{"compound": "the reaction CCCC* → CCC* + C* on Si-terminated C54-TiSi2(111)", "method": "rev-vdW-DF2", "C–C separation in the transition state of the bond undergoing scission [Å]": 2.01, "imaginary frequency of the transition state (magnitude, rigid slab) [cm-1]": 471, "q_ads(TS), net Bader charge [e]": -4.36, "ZPE correction to Ea,fwd [eV]": -0.05}
{"compound": "H on O's site in a stack of amorphous Al2O3 between Mo(110) electrodes", "system": "0.9 Å from the electrode's outer plane at interface 1, at a site bonded to 1 Al + 3 Mo, 8.9×10¹³ per cm²", "method": "r²SCAN", "remark": "one site in one model; the defect moves or rebonds away from this site", "Bader electron transfer from the defect to the electrode": 0.46, "nearest-neighbour distance of the H atom (H–Mo) [Å]": 1.87, "Bader partial charge of H [e]": -0.53}
{"compound": "gas-phase ion-pair formation e⁻ + GeH3Et → GeH3⁻ + C2H5⁺ + e⁻", "method": "B2GP-PLYP-D3(BJ)//ωB97X-D3(BJ)", "remark": "not checked against measurements", "thermochemical threshold at 0 K [eV]": 9.71}
{"compound": "Ni11Hf9", "space_group": "I4/m, #87", "system": "DFT-r2SCAN optimised crystal structure", "method": "HSE06 + Boltzmann transport with a constant mean free path", "remark": "the same calculation in r2SCAN missed its lab check", "ordinary low-field Hall coefficient RH for B ∥ a at 295 K (negative for electrons) [×10⁻¹⁰ m³/C]": 4.51, "ordinary Hall coefficient R0 in the low-field limit (T = 295 K, H ∥ c, negative for electrons) [×10⁻¹⁰ m³/C]": 10.3, "low-field ordinary Hall constant at 295 K, averaged over field directions (positive if hole-like) [×10⁻¹⁰ m³/C]": 6.45}
{"compound": "F/SiO2(101) (α-cristobalite, F coverage 4.9 nm⁻²)", "system": "recoil ejection of O from the surface, kick 50° from the outward normal at a random open azimuth to the O atom, which has 2 O-Si bonds to the surface and lies 1.42 Å below the highest atom, 1.63 nm² cell at 0 K, one trajectory after a recoil of 14.05 eV", "method": "r2SCAN molecular dynamics", "kinetic energy of the oxygen atom's motion normal to the surface at 6.75 fs into the trajectory [eV]": 4.64, "kinetic energy of the oxygen atom's motion normal to the surface at 14.6 fs into the trajectory [eV]": 2.15, "kinetic energy of the oxygen atom's motion normal to the surface at 27.37 fs into the trajectory [eV]": 0.81, "kinetic energy of the oxygen atom's motion normal to the surface at 48.18 fs into the trajectory [eV]": 0.27, "kinetic energy of the oxygen atom's motion normal to the surface at 79.83 fs into the trajectory [eV]": 0.19, "kinetic energy of the oxygen atom's motion normal to the surface at 109.83 fs into the trajectory [eV]": 0.28}
{"compound": "the gas-phase dissociative ionization e⁻ + CHF2Cl → CHFCl + F⁺ + 2 e⁻", "method": "r2SCAN-D4//ωB97X-D3(BJ)", "thermochemical threshold at 0 K [eV]": 22.42}
{"compound": "a free-standing (100) film of 6 cation layers cut from monoclinic (P21/c) ZrO2", "system": "with 2 × (O replaced by 2 F) on each face per 28 Å² cell", "method": "r2SCAN+rVV10", "remark": "not checked against measurements", "layer-averaged bond length for cation layer 1 (layer 1 outermost, both faces averaged) [Å]": 2.117, "layer-averaged bond length for cation layer 2 (layer 1 outermost, both faces averaged) [Å]": 2.157, "layer-averaged bond length for cation layer 3 (layer 1 outermost, both faces averaged) [Å]": 2.142}
{"compound": "reaction Mo(N(CH3)2)2* → Mo(CH3NCH2)(N(CH3)2)* + H* on Mo(110)", "method": "rev-vdW-DF2", "dTS(C-H), breaking bond [Å]": 1.37, "imaginary frequency of the transition state (magnitude, rigid slab) [cm-1]": 934, "q_ads(TS), net Bader charge [e]": -0.85, "ZPE correction to Ea,fwd [eV]": -0.19}
{"compound": "clean W(110)", "system": "reaction [CH2O]* + Mo(NtBu)2(NMe2)2 → NMe2* + [CH2O]Mo(NtBu)2(NMe2)* (Mo(NtBu)2(NMe2)2 = bis(tert-butylimido)bis(dimethylamido)molybdenum) at a full inhibitor layer of trimethoxy(propyl)silane (bound by Si(nPr)(OMe)3 → SiC5H13O2* + CH2O* + ½ H2; 2.0 per nm²), less one molecule per cell,, 1.48 nm² of surface per supercell", "method": "r2SCAN+rVV10", "remark": "not checked against measurements; an unconfirmed saddle; the reference layer relaxed to a lower form", "transition-state level, with the zero of energy at the separated reactants [eV]": -0.61, "ΔE‡ (from the adsorbed state) [eV]": 1.34}
{"compound": "monoclinic hafnium dioxide", "space_group": "P21/c, #14", "system": "silver-on-hafnium substitution (Ag_{Hf}), spin-polarized, total moment 1 μB at charge state 0 and 0 μB at charge state -1", "method": "HSE06", "remark": "one charge is never the lowest (negative U)", "(−1/0) CTL above the VBM [eV]": 1.10, "(−1/0) CTL below the CBM [eV]": 4.62}
{"compound": "amorphous In-Ga-Zn-O (In:Ga:Zn = 2:1:3)", "system": "Zn atom (neighbours O at 1.93, 1.93, 1.97 and 2.00 Å; nearest metal Zn at 2.82 Å; 3.79 Å from the defect) at interstitial H (charge +1; as a hydroxyl; nearest metals Zn at 2.3 Å, Zn at 2.4 Å, Ga at 2.5 Å, In at 2.9 Å and In at 2.9 Å)", "method": "HSE06 on r2SCAN geometries", "remark": "such values missed their lab check; a learned potential made the glass", "⁶⁷Zn C_Q [MHz]": 13.1, "asymmetry ηQ of the quadrupole coupling tensor": 0.60}
{"compound": "gaseous CF3CH=CHF⁻", "system": "doublet, anion of: (E)-1,3,3,3-tetrafluoropropene", "method": "ωB97X-D3(BJ)", "remark": "the ion is at best metastable", "C-F bond length (min.) [Å]": 1.374, "largest bond distance r(C–F) [Å]": 1.426, "bond length r(C-H) [Å]": 1.089, "shortest C–C bond distance [Å]": 1.412, "length of the longest carbon–carbon bond [Å]": 1.436}
{"compound": "an isolated pair of neutral Mg and Br atoms", "system": "lowest electronic state found, classical scattering by the repulsive part of the potential, by centre-of-mass energy", "method": "scalar-relativistic PBE0", "remark": "not checked against measurements; the basis may hold a barely bound electron too tightly", "σMT(E = 300 eV) [Å²]": 1.88, "σMT(E = 1000 eV) [Å²]": 0.931, "σMT(E = 3000 eV) [Å²]": 0.423}
{"compound": "clean Cu(111)", "system": "bis(ethylcyclopentadienyl)ruthenium adsorbed on a full inhibitor layer of butylamine (bound by BuNH2 → C4H10N* + ½ H2; 6.1 per nm²), 1.48 nm² of surface per supercell", "method": "optB88-vdW//r2SCAN+rVV10", "remark": "not checked against measurements", "adsorption energy for molecular (undissociated) adsorption, negative if favourable [eV]": -0.55}
{"compound": "gaseous triethylaluminium (AlEt3)", "system": "Al atom (bonded to 3 C), single molecule in vacuum", "method": "PBEsol ΔSCF on r2SCAN+rVV10 geometries", "remark": "its lab check passed, but lacked some of these elements; its calibration, in a metal, may not carry over", "vacuum-referenced Al 2p3/2 core-level binding energy calibrated against one experimental peak [eV]": 78.88}
{"compound": "amorphous In-Ga-Zn-O (In:Ga:Zn = 1:1:4)", "system": "Ga atom (bonded to 4 O; 3.76 Å from the defect) at an O vacancy holding one H (charge +1; as H on metal; the missing O was bonded to 1 In, 1 Ga and 1 Zn; nearest metals In at 1.8 Å, Zn at 2.5 Å, Ga at 2.6 Å, In at 3.2 Å and Zn at 3.4 Å)", "method": "LAK on r2SCAN geometries", "remark": "such values missed their lab check; a learned potential made the glass", "NQCC C_Q for Ga-71 [MHz]": 15.8}